| compound | system | method | remark | result |
|---|---|---|---|---|
| Sn-doped polar orthorhombic Hf0.5Zr0.5O2 (Pca2₁) with Sn on 6.25% of cation sites | (001) film at +2% biaxial strain, one quasi-random Hf15Zr15Sn2O64 cell | r2SCAN+rVV10 | - | average QTAIM atomic charge of Zr 2.69 e |
| aminated monoclinic HfO2(001), with 3.8 bridging NH2 and 3.8 bridging OH per nm² | recoil ejection of Hf from the surface, kick along the outward normal to the Hf atom, which has 5 Hf-O and 1 Hf-N bonds to the surface and lies 2.15 Å below the highest atom, 1.06 nm² cell at 0 K, one trajectory after a recoil of 12.29 eV, the departing fragment being the kicked atoms with any ligands that hung on them, less any that have broken away | r2SCAN molecular dynamics | may be off, as the trajectory didn't conserve energy well | F_max, restoring force on the departing fragment 6.86 eV/Å; Δz of the departing fragment at the maximum restoring force 0.47 angstrom |